Calculated properties

Measurements on BaAg2SnSe4 (I222) find a density of 5.941 g/cm³ (orthorhombic, X-ray density). r²SCAN+rVV10 predicts that BaAg₂SnSe₄ (I222, No. 23) has an energy above the convex hull of 0.0 meV atom⁻¹, an atomization energy per atom of 3.72 eV per atom, a density of 5.89 g/cm³ and an energy of formation including the spin-orbit interaction of -0.862 eV per atom.

HSE06 + spin-orbit coupling gives holes in luzonite-type InGa3P4 (P-43m) a maximum S²σ/τ at 300 K of 14 ×10¹⁰ W/(m K² s), a maximum S²σ/τ at 600 K of 43 ×10¹⁰ W/(m K² s) and a maximum S²σ/τ at 900 K of 78 ×10¹⁰ W/(m K² s).

r²SCAN and PBEsol+U gives CoGaCr₄S₈ (F4̄3m, No. 216) an effective e33 along the optimum direction of 0.24 C m⁻², a maximum d33 over all directions of 2.3 pC/N, a maximum shear piezoelectric coefficient d of 4.0 pC/N, a hydrostatic piezoelectric strain coefficient (magnitude) of 0.0 pC/N, a longitudinal piezoelectric g constant maximised over direction of 16.8 mV m/N and a maximum piezoelectric coupling k² for the thickness mode of 0.3 %.

r2SCAN gives Mg₂HgS₃ (Fdd2, No. 43) (T = 300 K) a phonon thermal conductivity of 1.8 W/mK, a lattice contribution to thermal conductivity in the isotopically pure limit of 1.8 W/mK, a lattice thermal conductivity of a polycrystal with 100 nm grains of 1.2 W/mK, a lattice thermal diffusivity of 1.1 mm²/s, a constant-volume heat capacity of 1.57 MJ/(m³ K) and a heat-capacity-weighted anharmonic linewidth-to-frequency ratio in percent of 2.4.

r²SCAN + spin-orbit coupling predicts that electrons in the conduction band of AgAuF₄ (I4/mcm, No. 140) (remark: The undoped crystal's own electrons and holes change the coefficient by 10 μV/K or more up to 10¹⁸ per cm³ at 900 K, and the second set's often at heavier doping and lower temperature too. Those values hang on the gap, and on giving electrons and holes the same relaxation time. r2SCAN usually makes a gap too narrow. HSE06 gives these bands a gap of 2.66 eV) has a S at carrier concentration 1e+18 cm⁻³ and T = 900 K of -662 μV/K, a S at carrier concentration 1e+19 cm⁻³ and T = 900 K of -594 μV/K, a S at carrier concentration 1e+20 cm⁻³ and T = 900 K of -399 μV/K and a S at carrier concentration 1e+21 cm⁻³ and T = 900 K of -207 μV/K.

r²SCAN+rVV10 gives Bi₄In₂S₉ (P3̄c1, No. 165) a directionally averaged linear thermal expansion coefficient αL at 1000 K of 10.6 ppm/°C and a directionally averaged linear thermal expansion coefficient αL at 1300 K of 10.7 ppm/°C.

HSE06 gives Ca₆Sn₂NF (Fm3̄m, No. 225) an electronic part of the relative permittivity (εel) of 12.5, a RI of 3.53, a double refraction of 0.000, a reflectivity below the band gap of 0.312 and an electronic dipole polarizability of 44.3 Å³ per formula unit.

r2SCAN gives Ca₂Pd₂In (C2/c, No. 15) a highest phonon energy ħω_max of 26 meV.